Crystal; Symmetry; Functional; Result
K3MgCd2Cl9; P-3m1; hybrid DFT (HSE06); theoretical bandgap 4.2 eV
Nb3Mn8Ga; P3m1; DFT (r2SCAN); atomic volume 14 Å^3/atom
CaCl8Li2Mn; P-1, No. 2; r2SCAN+U+rVV10; "effective density of states for holes at room temperature 2.6e+20 cm⁻³; energy separation to the next valence band of the same spin 0.03 eV; energy separation between the spin-up and spin-down valence-band maxima 0.04 eV"
YNi2Rh3; P6/mmm; DFT (r2SCAN); "number of electrons in occupied 4d states per Y atom 2.0; EF-referenced center of mass of the occupied Y 4d partial DOS -2.51 eV; number of electrons in occupied 3d states per Ni atom 8.8; EF-referenced center of mass of the occupied Ni 3d partial DOS -1.78 eV; number of electrons in occupied 4d states per Rh atom 8.3; EF-referenced center of mass of the occupied Rh 4d partial DOS -2.79 eV"
AuSe3SrY; C2/m, No. 12; r2SCAN+rVV10; "average volume of strontium atoms by Bader partitioning 19.0 Å^3; average volume of yttrium atoms by Bader partitioning 14.9 Å^3; average volume of gold atoms by Bader partitioning 25.3 Å^3; average volume of selenium atoms by Bader partitioning 31.4 Å^3"
Sr5CaS6; C2/m; r2SCAN+rVV10; bulk elastic modulus 56 GPa
K2NiP2; Cmcm, No. 63; DFT (r2SCAN); mh* (∥ c) 0.39 m_0
BiCs2Rb; P63/mmc, No. 194; r2SCAN+rVV10; "ab-plane hole mass 1.5 m_0; mh* (∥ c) 1.9 m_0"
Fe2Rh; Cmmm, No. 65; DFT (r2SCAN); "imaginary part of the interband dielectric function at 0.5 eV 36; imaginary part of the interband dielectric function at 0.75 eV 58; imaginary part of the interband dielectric function at 1 eV 39; imaginary part of the interband dielectric function at 1.25 eV 31; imaginary part of the interband dielectric function at 1.5 eV 28; imaginary part of the interband dielectric function at 2 eV 25"
Au6Hf2Mg; C2/m, No. 12; DFT (r2SCAN); "reflectance (λ = 450 nm) 48 %; reflectance (λ = 550 nm) 47 %; reflectance (λ = 633 nm) 47 %; reflectance (λ = 650 nm) 47 %"
Cd2MgO3; Cc, No. 9; DFT (r2SCAN); "hole effective mass mh* at 32° from [001] 1.9 m_0; hole effective mass mh* at 32° from the (100) normal 2.9 m_0; hole effective mass along b 3.3 m_0"
B6Ni21Sb2; Fm-3m, No. 225; DFT (r2SCAN); "perceptual lightness L* 77; CIE 1976 a* coordinate 4; CIELAB b* 5; chroma C* 7"
Co2PdTi5Zr2; P4/mbm, No. 127; DFT (r2SCAN); "number of electrons in occupied 4d states per Pd atom 9.2; EF-referenced center of mass of the occupied Pd 4d partial DOS -4.10 eV"
CrNbW2; F-43m, No. 216; DFT (r2SCAN); "nearest-neighbour bond length d(Nb–W) 2.71 angstrom; nearest-neighbour bond length d(W–Cr) 2.71 angstrom; shortest W–W distance 2.71 angstrom"
C21H15ClO; Cc, No. 9; r2SCAN+rVV10; mh* (∥ c) 34 m_0
benitoite (BaO9Si3Ti); -; DFT (r2SCAN); "stiffness matrix element C11 196 GPa; stiffness matrix element C12 68.8 GPa; stiffness matrix element C13 83.5 GPa; stiffness matrix element C33 223 GPa; stiffness matrix element C44 59.3 GPa"
Au2CaZn2; I4/mmm, No. 139; DFT (r2SCAN); Fermi-level density of states 0.39 per eV per atom
La2Li3NpS6; C2/m, No. 12; r2SCAN shifted to the HSE06 gap; "long-wavelength limit of the optical refractive index n∞ 2.38; electronic part of the relative permittivity (εel) 5.67; real part of the complex refractive index at 589 nm 2.73; long-wavelength refractive-index anisotropy 0.217; birefringence (λ = 589 nm) 0.552; direct absorption edge (α = 1 μm⁻¹) 2.09 eV"
Ac2CaNpO6; P21/c, No. 14; r2SCAN+U; "average volume of calcium atoms by Bader partitioning 11.5 Å^3; average volume of actinium atoms by Bader partitioning 22.3 Å^3; average volume of neptunium atoms by Bader partitioning 16.1 Å^3; average volume of oxygen atoms by Bader partitioning 15.4 Å^3"
Hf3Ti2Al; Cmmm; DFT (r2SCAN); "slope of ln(magnetic moment) vs. ln(volume) 2.38; bulk modulus of elasticity 104 GPa"
NpO8Ra6; Fm-3m, No. 225; hybrid DFT (HSE06); theoretical bandgap 0.5 eV
Ti4V2In5; P2/m; DFT (r2SCAN); enthalpy of formation -0.1 eV per atom
Si2Zr3; P4/mbm, No. 127; DFT (r2SCAN); bulk elastic modulus 138 GPa
SSbSeTl; P-1, No. 2; r2SCAN+rVV10; "average volume of thallium atoms by Bader partitioning 29.1 Å^3; average volume of antimony atoms by Bader partitioning 24.9 Å^3; average volume of selenium atoms by Bader partitioning 31.0 Å^3; average volume of sulfur atoms by Bader partitioning 27.8 Å^3"